Simulation summary

We ran HSE06-D3(BJ)//r²SCAN+rVV10 on the reaction O-Hf(OEt)3* → O-HfH(OEt)2* + MeCH=O (β-hydride elimination; following O-H* + Hf(OEt)4 → O-Hf(OEt)3* + EtOH; the grafted Hf is bonded to one O and one OH of the surface) on α-cristobalite SiO2(101) with 4.9 single silanols per nm² (1.63 nm² cell) (remark: not checked against measurements) and found that its reaction energy to the separated products is 2.83 eV, its reaction energy ΔE before by-product desorption, products adsorbed is 2.01 eV and its desorption energy of the gaseous product is 0.83 eV.
We ran r²SCAN+rVV10//rev-vdW-DF2 on bond scission in C$_2$H$_5$* giving CH$_3$* and CH$_2$* on C49-TiSi$_2$(021) terminated by Si atoms (lattice constants a < c < b) (remark: not checked against measurements) and found that its energy change of the surface reaction, each species adsorbed on its own is -0.14 eV.
We ran optB88-vdW//rev-vdW-DF2 on the conversion of an adsorbed C6 ring into an adsorbed C6 chain on the Si termination of Mo$_3$Si(110) (chain-C6: a chain of bare carbon atoms, ring-C6: a ring of bare carbon atoms) (remark: not checked against measurements) and found that its energy change of the surface reaction, each species adsorbed on its own is -0.88 eV.
When the reaction CH3N* → CH2N* + H* on Si-terminated NiSi2(111) is calculated with r²SCAN+rVV10//rev-vdW-DF2 (remark: not checked against measurements), the energy change of the surface reaction, each species adsorbed on its own is -0.27 eV.
When the reaction AlH2(CH3)* → AlH(CH3)* + H* on Al/Sc-terminated Al3Sc(111) is calculated with rev-vdW-DF2 (remark: this method puts whole depositions too far uphill), the energy change of the surface reaction, each species adsorbed on its own is -0.36 eV.
We ran rev-vdW-DF2 on the elementary step CHNH* → HCN* + H* at the Co/Si-terminated (100) surface of CoSi (remark: not checked against measurements) and found that its energy change of the surface reaction, each species adsorbed on its own is 0.55 eV.
When the reaction [CHO2]* + Mo(CO)6 → [CHO2]Mo(CO)5* + CO at a full inhibitor layer of HCOOH (bound by HCOOH + NH2* → CHO2* + NH3; 4.3 per nm²) on amorphous Si$_3$N$_4$ surface with 4.3 NH$_2$ nm⁻² and 4.3 NH nm⁻² (cell footprint 1.16 nm²) is calculated with optB88-vdW//r²SCAN+rVV10 (remark: not checked against measurements; its edge-sharing tetrahedra may be unusually reactive; one patch of a glass that a learned potential made; the slab has a lower form), the adsorbed-product state energy with respect to the isolated reactants is 0.09 eV.
We ran RPBE//rev-vdW-DF2 on the reaction Al(CH3)* → Al* + CH3* on Al/Ni-terminated NiAl(110) precovered with 12.8 Al per nm² (0.94 nm² of surface per periodic cell) (remark: this method puts whole depositions too far uphill; the surface itself rearranges) and found that its energy change of the surface reaction, each species adsorbed on its own is 0.22 eV.